a vertical antimony telluride/MgPSe3 heterostructure of monolayers was studied in r²SCAN+rVV10 with HSE06 band edges (remark: this method failed a lab check: barrier for holes), where its valence band step from Sb2Te3 to MgPSe3 equals -1.435 eV. a vertical Mo0.25W0.75Se2/PtTeSe heterostructure of monolayers was studied in r²SCAN+rVV10 with HSE06 band edges (remark: this method failed a lab check: barrier for holes), where its valence band step from Mo0.25W0.75Se2 to PtTeSe equals -0.258 eV. Within r²SCAN+rVV10 with HSE06 band edges, a vertical hafnium diselenide/MoSi2N4 heterostructure of monolayers (remark: this method failed a lab check: barrier for holes) is found to have a valence band step from HfSe2 to MoSi2N4 of -0.090 eV. Within r²SCAN+rVV10 with HSE06 band edges, a vertical WSi2N4/hafnium diselenide heterostructure of monolayers (remark: this method failed a lab check: barrier for holes) is found to have a valence band step from WSi2N4 to HfSe2 of -0.207 eV. Within r²SCAN+rVV10 with HSE06 band edges, antimonene on MoS2 (remark: this method failed a lab check: barrier for holes) is found to have a valence band step from antimonene to MoS2 of -1.299 eV. Within r²SCAN+rVV10 with HSE06 band edges, a vertical In2Se3-tet/germanium diiodide heterostructure of monolayers (remark: this method failed a lab check: barrier for holes) is found to have a valence band step from In2Se3-tet to GeI2 of -0.768 eV. Within r²SCAN+rVV10 with HSE06 band edges, a vertical indium monoselenide/tungsten diselenide heterostructure of monolayers (remark: this method failed a lab check: barrier for holes) is found to have a valence band step from InSe to WSe2 of 1.190 eV. a vertical Mo0.25W0.75Te2/PtSTe heterostructure of monolayers was studied in r²SCAN+rVV10 with HSE06 band edges (remark: this method failed a lab check: barrier for holes), where its valence band step from Mo0.25W0.75Te2 to PtSTe equals -0.085 eV.